r2SCAN+D3(BJ) run on Ga₇AlTe₂Se₆ (P3m1, #156), +2% axial strain in the [11̄00] direction finished: directionally averaged hole effective mass (harmonic mean) = 0.320 mₑ, E_strained − E_unstrained = 2.652 meV per atom, uniaxial stress (tension positive) = 1.737 GPa
rVV10 run on As₄Te₂S (R3̄m, #166) finished: compression modulus = 41 GPa
PET-OMat-S (machine-learned potential) run on TiRuRhAl (F4̄3m, #216) finished: longitudinal sound speed in the polycrystalline material = 6.495 km s⁻¹, isotropic aggregate VS = 3.639 km s⁻¹, ΘD (elastic) = 499.2 K
Stillinger-Weber (force field) run on Cd2Hg2S3Se (Pm), -2.25% biaxial strain in the (010) plane finished: E_strained − E_unstrained = 9.546 meV per atom, mean in-plane stress (negative in compression) = -2.681 GPa
MACE-MPA-0 (machine-learned potential) run on CdPb4Se5 (I4/mmm), +1% biaxial strain in the (110) plane finished: mean atomic volume = 30 Å^3/atom
PBEsol run on Mg3Pt2Sn2 (R-3m) finished: lowest zone-centre optic mode frequency (negative when imaginary) = 49.24 cm⁻¹
HSE06 run on Na3Ag3As2 (R-3m), +1.2% uniaxial strain along [1-100] finished: mean atomic volume = 24 Å^3/atom
AM05 run on PbZn₄Se₂Te₃ (I4̄m2, #119) (remark: doubtful: it includes the strain energy of another functional's geometry) finished: formation energy per atom = -0.3 eV atom⁻¹
LAK run on L12 FePd3 (Pm-3m) finished: mean atomic volume = 15 Å^3/atom
r2SCAN run on lapieite (CuNiSbS₃), biaxially strained by +1% in the (001) plane finished: CBM effective mass = 0.57 mₑ
LDA run on Hf4Se7Te (P3m1) finished: formation energy per atom = -1.3 eV atom⁻¹
MS0 run on CsCl-type InSe (Pm-3m) finished: mean atomic volume = 23 Å^3/atom
vdW-DF2 run on NbMoTe4 (R3m), at 1.5 GPa finished: density of states N(E) averaged over approximately EF ± 0.2 eV = 0.515 states/eV per atom
HSE06 run on Ti4CrMoCo2 (P4/mmm) finished: calculated energy gap = 0.0 eV
B3PW91 run on CdBH5 (C2/c) finished: calculated direct band gap = 3.960 eV
HLE17 run on Ba₂CN₂Cl₂ (C2/m, #12) finished: calculated energy gap = 5.1 eV
r2SCAN+rVV10 run on ZnSnO₃ (zinc metastannate) (R32, #155) finished: mean atomic volume = 11 Å^3/atom
optB88-vdW run on AuSi2 (I4/mmm) (remark: doubtful: it includes the strain energy of another functional's geometry) finished: formation energy per atom = 0.5 eV atom⁻¹
EDIP (force field) run on 27H-silicon carbide, -0.5% axial strain in the [112̄0] direction finished: E_strained − E_unstrained = 0.315 meV per atom, uniaxial stress (tension positive) = -1.952 GPa
r2SCAN run on TiMo₇ (Cmmm, #65), biaxially strained by -1% in the (100) plane finished: distance from Mo to its farthest first-shell neighbor = 2.735 Å, (100) out-of-plane strain = 0.720 %
DD-PBE0 run on NaCdF₃ (R3c, #161), -1% axial strain in the [112̄0] direction finished: calculated direct band gap = 8.331 eV, median of the optical transition energies = 18.13 eV
r2SCAN run on Ti₄C₃Bi (R3̄m, #166) finished: density of states N(E) averaged over approximately EF ± 0.2 eV = 0.677 states/eV per atom
r2SCAN run on TiMnIrSn (F4̄3m, #216) finished: formation energy per atom = -0.4 eV atom⁻¹
vdW-DF2 run on P (phosphorus) (R3̄m, #166) finished: calculated energy gap = 2.6 eV [experiment: P (black phosphorus, Cmce): band gap = 0.3 eV (bulk)]
r2SCAN run on NbW₆Al (P4/mmm, #123), biaxially strained by +2.4% in the (001) plane finished: mean atomic volume = 16 Å^3/atom
PBEsol run on Y₄P₃Bi (Pm3̄m, #221), pressurized to 1 GPa finished: R(589 nm) = 37.72 %, RI at 589 nm = 3.127, k at 589 nm = 1.747, RI at 193 nm = 1.627, k at 193 nm = 2.169
SevenNet-l3i5 (machine-learned potential) run on Ru₄CuAl₃ (R3̄m, #166) finished: VRH shear modulus G = 69.16 GPa, Young's modulus (Voigt–Reuss–Hill average) = 186.9 GPa, elastic stiffness coefficient c11 = 299.3 GPa, elastic stiffness coefficient c12 = 166.1 GPa, elastic stiffness coefficient c13 = 159.9 GPa, elastic stiffness coefficient c33 = 318.2 GPa
r2SCAN+D3(BJ) run on W₂S₃Se (Cm, #8) finished: mean atomic volume = 19 Å^3/atom
BEEF-vdW run on Ta₃Ni₄ (I4/mmm, #139) finished: density of states N(E) averaged over approximately EF ± 0.2 eV = 0.525 states/eV per atom
PBEsol+DMFT run on Sc3Pd2Hg (P4/mmm), on the lattice of Sc3Cu2Hg finished: maximum long-time d-shell magnetic moment in the paramagnetic phase = 0.022 Bohr magnetons, maximum short-time (τ = 0) d-shell moment = 0.751 Bohr magnetons, quasiparticle mass enhancement = 1.005
r2SCAN+D3(BJ) run on thiourea (CH4N2S) phase VI (Pnma), at 1.5 GPa finished: directionally averaged hole effective mass (harmonic mean) = 1.770 mₑ
WC run on SrC₆ (Pm3̄m, #221) (remark: doubtful) finished: density of states N(E) averaged over approximately EF ± 0.2 eV = 0.487 states/eV per atom